Computed values

Compound, Symmetry, Case, Theory, Adsorption energy of H by BEEF-vdW [eV], Adsorption energy of S by BEEF-vdW [eV], Adsorption energy of H less that of S by BEEF-vdW [eV]
tetragonal Lu₂NiAg, No. 123, (001) slab, "BEEF-vdW, on RPBE's structures", -0.45, -3.54, 3.09